Crystal; Space group; Theory; Result
Cs₂InAsTe; No. 57; r2SCAN+rVV10; "area-weighted mean surface energy from the Wulff construction 0.28 J/m2; surface area fraction of the dominant form on the equilibrium crystal shape 30 %; flatness of the equilibrium crystal shape 1.19; elongation of the Wulff shape 1.85; equilibrium crystal shape (ECS) sphericity Ψ 0.88; ΔEf (5 nm particle) -0.749 eV/atom"
KScO₂; No. 166; DFT (PBEsol); "area-weighted mean surface energy from the Wulff construction 0.57 J/m2; surface area fraction of the dominant form on the equilibrium crystal shape 93 %; flatness of the equilibrium crystal shape 1; elongation of the Wulff shape 1.09; equilibrium crystal shape (ECS) sphericity Ψ 0.83; ΔEf (5 nm particle) -2.774 eV/atom"
BiVO₄; No. 154; DFT (PBEsol); "area-weighted mean surface energy from the Wulff construction 0.42 J/m2; flatness of the equilibrium crystal shape 1; equilibrium crystal shape (ECS) sphericity Ψ 0.93; ΔEf (5 nm particle) -1.916 eV/atom"
Sr2CaWO6; P21/c; DFT (r2SCAN); "area-weighted mean surface energy from the Wulff construction 1.16 J/m2; surface area fraction of the dominant form on the equilibrium crystal shape 21 %; flatness of the equilibrium crystal shape 1.01; elongation of the Wulff shape 1.04; equilibrium crystal shape (ECS) sphericity Ψ 0.95; ΔEf (5 nm particle) -2.932 eV/atom"